β-Si3N4(0001) with 6.0 NH2 and 6.0 NH per nm², band of the N-N stretch of NH2 bonded to N (one mode per cell) at the reacting site after the step N-MoF5* + N2H4 → N-MoF4(NHNH2)* + HF (earlier: MoF6 binds at N-H and loses F as HF; one surface proton had also moved), 1.5 nm² cell / PBEsol (remark: the product may have lower forms) / d_avg of the bonds involved in the stretching mode: 1.371 Å
α-cristobalite SiO2(101) with 4.9 single silanols per nm², band of the C-C stretch of CH3 bonded to C (mixed with the rock of CH3 bonded to C; the higher in wavenumber of 2 such; one mode per cell) at the reacting site after the step O-HfCl3* + iPrOH → O-HfCl2(OiPr)* + HCl (earlier: HfCl4 binds at O-H and loses Cl as HCl), 1.6 nm² cell / r²SCAN+rVV10 (remark: the product may have lower forms) / d_avg of the bonds involved in the stretching mode: 1.517 Å / Cartesian harmonic force constant k coupling the two atoms along their bond: 18.4 eV/Å² / participation of the named motion in the band: 59 %
clean Ru(0001) surface, band of the Si-H stretch of SiH bonded to three Ru (one mode per cell) at the reacting site after the step SiH3(NiPr2) → SiH3* + NiPr2*, 1.0 nm² cell / PBEsol (remark: the product may have lower forms) / d_avg of the bonds involved in the stretching mode: 1.503 Å
hydroxyl-covered (0001) face of alpha-Al2O3 with 15.3 bridged OH groups/nm², band of the Ru-C stretch of C bonded to O and Ru (one mode per cell) at the reacting site after the step Ru(dmbd)(CO)3 → Ru(dmbd)(CO)2* + CO (dmbd = 2,3-dimethylbutadiene), 1.4 nm² cell / r²SCAN+rVV10 (remark: the product may have lower forms) / d_avg of the bonds involved in the stretching mode: 1.878 Å / Cartesian harmonic force constant k coupling the two atoms along their bond: 11.3 eV/Å²
amorphous HfO2 with 6.7 OH per nm², band of the O-H stretch of hydrogen-bonded OH bonded to two Hf (the higher in wavenumber of 2 such; one mode per cell) at the reacting site after the step O-H* + O-HfCl3* → (O)2HfCl2* + HCl (earlier: HfCl4 binds at O-H and loses Cl as HCl), 1.2 nm² cell / PBEsol (remark: one small patch, and a learned potential made the glass; the product may have lower forms) / d_avg of the bonds involved in the stretching mode: 0.987 Å
amorphous InGaZnO4 with 6.9 OH per nm², band of the O-H stretch of hydrogen-bonded OH bonded to In and Zn (one mode per cell) at the reacting site after the step O-H* + O-AlMe2* → (O)2AlMe* + CH4 (earlier: AlMe3 monomer binds at O-H and loses Me as CH4), 1.2 nm² cell / PBEsol (remark: one small patch, and a learned potential made the glass; another conformer than in r2SCAN+rVV10; the product may have lower forms) / d_avg of the bonds involved in the stretching mode: 0.990 Å
Si(100)-2×1 saturated with one OH and one H per dimer (OH groups aligned on one side of the row), band of the Si-O stretch of OH bonded to Hf and Si (one mode per cell) at the reacting site before the step O-H* + O-HfCl3* → (O)2HfCl2* + HCl (earlier: HfCl4 binds at O-H and loses Cl as HCl), 1.2 nm² cell / r²SCAN+rVV10 / d_avg of the bonds involved in the stretching mode: 1.721 Å / Cartesian harmonic force constant k coupling the two atoms along their bond: 16.1 eV/Å²
hydroxylated monoclinic ZrO2(001) slab carrying 7.5 bridging OH groups per square nanometer, band of the O-H stretch of OH bonded to two Zr (4 modes per cell), 1.1 nm² cell / PBEsol / d_avg of the bonds involved in the stretching mode: 0.972 Å
clean Mo(110) surface, band of the symmetric C-H stretch of CH3 bonded to C (one mode per cell) at the reacting site after the step ZnEt2 → ZnEt* + Et*, 1.1 nm² cell / PBEsol (remark: the product may have lower forms) / d_avg of the bonds involved in the stretching mode: 1.106 Å
bare Ir(111), band of the O-H stretch of OH bonded to two Ir (one mode per cell) at the reacting site before the step OH* → O* + H* (earlier: OH is adsorbed alone), 1.0 nm² cell / r²SCAN+rVV10 / d_avg of the bonds involved in the stretching mode: 0.971 Å / Cartesian harmonic force constant k coupling the two atoms along their bond: 45.8 eV/Å²
zinc-blende ZnS(110), with one H2S for each top Zn, a third of them split into SH and H, band of the S-H stretch of weakly hydrogen-bonded SH bonded to Si and Zn (one mode per cell) at the reacting site after the step S-H* + SiMe3(NMe2) → S-SiMe3* + HNMe2, 1.2 nm² cell / rev-vdW-DF2 (remark: the product may have lower forms) / d_avg of the bonds involved in the stretching mode: 1.365 Å
Ge(100)-(2×1), with one OH and one H on each dimer, and every OH on the same side of the row, band of the C-C stretch of CH3 bonded to C (mixed with the N-C stretch of CH3 bonded to N; the highest in wavenumber of 3 such; one mode per cell) at the reacting site after the step O-H* + Hf(NEtMe)4 → O-Hf(NEtMe)3* + HNEtMe, 1.3 nm² cell / r²SCAN+rVV10 (remark: the product may have lower forms) / d_avg of the bonds involved in the stretching mode: 1.515 Å / Cartesian harmonic force constant k coupling the two atoms along their bond: 19.4 eV/Å² / participation of the named motion in the band: 45 %